Simulation summary

Q: What does r²SCAN+rVV10 give for Sb2S3 (space group R-3m)?
A: The E above hull is 76 meV per atom, the cohesive energy is 3.21 eV atom⁻¹, the volumetric mass density is 4.63 g/cc and the SOC-corrected formation energy is -0.232 eV atom⁻¹.
Experiment gives Sb2S3 (Pnma) a cohesive energy of 3.12 eV per atom (heats of formation) and a density of 4.64 g/cm³ (288 to 298 K). Experiment gives Sb2S3 (amorphous) a formation enthalpy of -147 kJ/mol, or -0.305 eV/atom (298 K).

Task: estimate the r²SCAN result for ErMgPd intermetallic (space group P-62m).
Answer: imaginary part of the dielectric constant due to interband transitions at 0.5 eV 109, imaginary part of the dielectric constant due to interband transitions at 0.75 eV 66, imaginary part of the dielectric constant due to interband transitions at 1 eV 39, imaginary part of the dielectric constant due to interband transitions at 1.25 eV 22, imaginary part of the dielectric constant due to interband transitions at 1.5 eV 18 and imaginary part of the dielectric constant due to interband transitions at 2 eV 14

Q: What does r²SCAN+rVV10 give for C14H12O5 (space group P-1)?
A: The single-crystal elastic constant C11 is 21.7 GPa, the single-crystal elastic constant C12 is 13.5 GPa, the single-crystal elastic constant C13 is 6.2 GPa, the single-crystal elastic constant C22 is 28.7 GPa, the single-crystal elastic constant C23 is 9.9 GPa and the single-crystal elastic constant C33 is 16.8 GPa.

Task: estimate the r²SCAN+rVV10 result for PtTe2Br (space group C2/m).
Answer: formation enthalpy -0.43 eV atom⁻¹